Compound, Symmetry, Case, Theory, Remark, Result
NiCu2Al, "P4/mmm, tetragonal", "Zn replacing Al (Zn_Al), 25% Zn substitution", PBEsol+DMFT, -, largest screened d-shell local moment in the paramagnetic phase 0.053 μB; max. d-shell μ_inst 0.945 μB
CdZn4SSe4, "I-4m2, tetragonal", "neutral Zn vacancy (V_Zn) (next to 4 Se), 30-atom supercell, referenced to the pure elements", r2SCAN+D4, doubtful: it includes the strain energy of another functional's geometry, defect formation energy 3.9 eV
CoAg3Ti2Al2, "C222, orthorhombic", -, MACE-MPA-0 (machine-learned potential), -, highest zone-center phonon frequency of the computed cell 287.7 cm^-1
SrSbO2Cl, "Cmcm, orthorhombic", "(100) facet, d_slab = 11.3 Å", vdW-DF2, -, IP 6.4 eV
Cu2InAlS3Se, "P1, triclinic", -, HSE, -, computed maximum bandgap in the neighbourhood of the Fermi energy 1.893 eV; computed occupied-unoccupied gap 1.893 eV
ZrMoN2, "Pnma, orthorhombic", "(010) facet, d_slab = 7.6 Å", HSE, -, DOS within ~0.2 eV of EF 0.273 states/eV per atom
Cd2In2O5, "R3m, rhombohedral", "neutral native Cd interstitial (Cd_i), 36-atom supercell, referenced to the pure elements", HSE, doubtful: it includes the strain energy of another functional's geometry, defect formation energy 3.0 eV
chalcopyrite AgAlSe2, I-42d, -, PET-MAD-S 1.6+D3(BJ) (machine-learned potential), -, E_f -0.7 eV/atom